DFT results

Fe-Rh-Co-Ga compound FeRhCoGa (F-43m), (110) slab, slab thickness = 8.2 Å
functional: HISS
remark: doubtful: it includes the strain energy of another functional's geometry
specific surface energy: 1.96 J/m2

elemental bismuth (10-11) surface (P63/mmc), slab thickness = 7.7 Å
functional: r2SCAN
specific surface energy: 0.44 J/m2
observed: Bi (phase not stated): mean surface energy = 0.55 J/m² (523 K, approximate value)

Co-Cu-Al compound CoCuAl5 (R3m), (11-20) slab, slab thickness = 4.2 Å
functional: EAM (force field)
specific surface energy: 1.35 J/m2

hcp Hf (P63/mmc), (0001) surface, 15.0 Å film
functional: r2SCAN
specific surface energy: 1.95 J/m2

NaNiO2 (P21/c), (010) surface, 9.0 Å film
functional: MACE-MPA-0 (machine-learned potential)
specific surface energy: 1.21 J/m2

Sc-Ir-Ni compound Sc4IrNi2 (R-3m), (0001) slab, slab thickness = 14.4 Å
functional: PBEsol
specific surface energy: 1.07 J/m2

Sc6BiSe3 (P21/m), (010) surface, 7.7 Å film
functional: HSE06
remark: doubtful: it includes the strain energy of another functional's geometry
specific surface energy: 0.97 J/m2

gold antimonide (Au3Sb2) (Pbam), (010) slab, slab thickness = 8.4 Å
functional: HSE06
remark: doubtful: it includes the strain energy of another functional's geometry
specific surface energy: 0.40 J/m2

In2AlAs3 (C2), (100) surface, 18.9 Å film
functional: HSE06
specific surface energy: 0.65 J/m2

hafnium titanium selenide (HfTi2Se) (Cmcm), (010) slab, slab thickness = 14.6 Å
functional: HISS
remark: doubtful: it includes the strain energy of another functional's geometry
specific surface energy: 2.27 J/m2

Ta-Zn compound Ta8Zn (I4/mmm), (100) slab, slab thickness = 9.6 Å
functional: r2SCAN
specific surface energy: 2.96 J/m2

Lu2Au2In (P4/mbm), (100) surface, 11.6 Å film
functional: PBEsol
specific surface energy: 1.50 J/m2

Co3Pt5 (P4/mmm), (110) surface, 3.8 Å film
functional: HSE06
remark: doubtful: it includes the strain energy of another functional's geometry
specific surface energy: 2.14 J/m2

terbium ruthenium phosphide (TbRu2P2) (I4/mmm), (100) slab, slab thickness = 4.0 Å
functional: PET-OMat-S (machine-learned potential)
specific surface energy: 1.78 J/m2

YZnAsO (11-20) surface (R-3m), slab thickness = 3.9 Å
functional: LDA
remark: doubtful: it includes the strain energy of another functional's geometry
specific surface energy: 1.01 J/m2

InAu2SbBi2 (11-20) surface (R3m), slab thickness = 4.7 Å
functional: mBEEF
remark: doubtful: it includes the strain energy of another functional's geometry
specific surface energy: 0.35 J/m2

ordered Cd0.8Hg0.2Se0.2Te0.8 (010) surface (Imm2), slab thickness = 11.4 Å
functional: PBEsol
specific surface energy: 0.29 J/m2

ordered In0.5Al0.5P0.5Sb0.5 (11-20) surface (P3m1), slab thickness = 6.3 Å
functional: PBEsol+D3(BJ)
remark: doubtful: it includes the strain energy of another functional's geometry
specific surface energy: 0.77 J/m2

ordered K0.4Li0.6Br (010) surface (C2/m), slab thickness = 8.4 Å
functional: MACE-MPA-0 (machine-learned potential)
specific surface energy: 0.17 J/m2

La-Ir compound LaIr (P63/mmc), (10-10) slab, slab thickness = 11.5 Å
functional: PBEsol
specific surface energy: 1.03 J/m2

ordered Ba0.5Sr1.5Zn (110) surface (P4mm), slab thickness = 11.1 Å
functional: BEEF-vdW
remark: doubtful: it includes the strain energy of another functional's geometry
specific surface energy: 0.45 J/m2

Ru-Ga-Al compound Ru3Ga2Al (Cmmm), (010) slab, slab thickness = 6.3 Å
functional: LDA
remark: doubtful: it includes the strain energy of another functional's geometry
specific surface energy: 2.15 J/m2

AcScTeO6 (11-20) surface (P312), slab thickness = 10.7 Å
functional: MACE-MPA-0 (machine-learned potential)
specific surface energy: 1.10 J/m2

Sc3C (R-3m), (11-20) surface, 9.8 Å film
functional: r²SCAN+rVV10
remark: doubtful: it includes the strain energy of another functional's geometry
specific surface energy: 1.70 J/m2